Crystal, Space group, System, experimental value, Functional, Remark, Theoretical band gap [eV]
VMoN, P4/nmm, on the lattice of TaMoN, -, HISS+SOC, -, 0.0
TaPtCu4, "F-43m, #216", -, -, hybrid DFT (HSE06), -, 0.0
B2 PdIn, -, -1% biaxial strain in the (111) plane, "unstrained PdIn (B2, Pm-3m): band gap 0 eV (a metal, no gap)", hybrid DFT (HSE06), -, 0.0
Zn4SeS2Te, "I-4, #82", -, -, HLE17, -, 2.4
ZnAlBO4, "I-4, #82", -, -, hybrid DFT (HSE06), -, 6.0
P8SeS3, "Cm, #8", -, -, rVV10, doubtful: the gap is so narrow that the bands may be crossed or inverted, 0.0
CuGaSeS, I212121, -, "CuGaSeS (I-42d): optical gap 1.92 eV (temperature not clearly stated, probably 77 K, absorption)", PBE0+SOC, -, 2.4
magnesium titanate (MgTiO3), "Cmc21, #36", -, "MgTiO3 (geikielite, R-3): band gap 3.7 eV", hybrid DFT (HSE06), -, 4.1
Mg2ZnO3, "I4/mmm, #139", +2.4% uniaxial strain along [110], -, PBE0, -, 5.0
VW3CN3, "Amm2, #38", on the lattice of NbW3CN3, -, PBEsol+DMFT, -, 0.0
Al2Ga2SbAs3, "Pmm2, #25", "+1.5% biaxial strain in the (001) plane, other dimensions held", -, DD-RSH-CAM, -, 1.2
B19 TiPt, "Pmma, #51", +1.12% shear strain between [100] and [010], -, hybrid DFT (HSE06), -, 0.0
MoO2, Fm-3m, -, -, HISS, -, 3.7
BaYZn2Ge2, "P-3m1, #164", -, -, M06-SX, -, 0.0
Ba4Bi3SbO10, P1, -, -, hybrid DFT (HSE06), -, 3.1
CsNaZn2P2, "P-3m1, #164", -, -, GW (G₀W₀@r2SCAN), -, 1.4